{"compound": "α-cristobalite SiO2(101) with 4.9 Q³ silanols/nm²", "system": "N atom (in C9H17HfN2O3; bonded to 2 C and Hf; accepting an H bond from O; one of 2 alike) of the adsorbed product of the step O-Hf(C5H5)(NMe2)2* + O3 → O-Hf(NMe2)2(C5H5O3)* (earlier: HfCp(NMe2)3 binds at O-H and loses NMe2 as HNMe2), coverage 0.61 × 10¹⁴ cm⁻²", "method": "PBEsol ΔSCF on r2SCAN+rVV10 geometries", "remark": "its lab check passed, but had no case like this; the product may have lower forms", "N 1s core ionization energy (relative to the vacuum level of the surface with no adsorbate, calibrated using one experimental peak) [eV]": 403.67}
{"compound": "gas-phase reaction [LaEt3]2 → 2 LaEt3", "method": "r2SCAN-D4//PBE0-D3(BJ)", "remark": "not checked against measurements", "heat of dissociation at 298 K [kJ/mol]": 185.9}
{"compound": "4H-SiC (P63mc) with Ge on 2.78% of the C sites (1.3×10²¹ cm⁻³)", "system": "periodic array of neutral dopants, site beside 4 Si (quasi-cubic), at the undoped r2SCAN lattice, site symmetry 3m, no spin-orbit coupling", "method": "TASK on r2SCAN geometries", "remark": "not checked against measurements; another form is close in energy, and other methods may prefer it; the valence band edge is ill-defined", "calculated mean energy of the lowest impurity band in the gap (above the valence band edge) [eV]": 0.19, "calculated bottom of the lowest impurity band in the gap (above the valence band edge) [eV]": -0.07, "calculated top of the lowest impurity band in the gap (above the valence band edge) [eV]": 0.73, "filling of the lowest impurity band in the gap [%]": 100, "share on Ge of the lowest impurity band in the gap [%]": 26, "share on Ge's neighbors of the lowest impurity band in the gap [%]": 17}
{"compound": "bare Mo(110) surface", "system": "surface Mo atom (bonded to 10 Mo, and to N of the adsorbate; 0.1 Å above the adsorbate-free surface's top heavy atom) beside reacted SiMe3(NMe2) (split into C4H12NSi (on Mo) and CH3 (on Mo)), coverage 0.89 × 10¹⁴ cm⁻²", "method": "r2SCAN+rVV10", "remark": "other products may be lower", "min. Mo-Mo bond distance [angstrom]": 2.70, "largest bond length d(Mo–Mo) [angstrom]": 3.21, "Mo(surface)-N(adsorbate) bond distance [angstrom]": 2.27}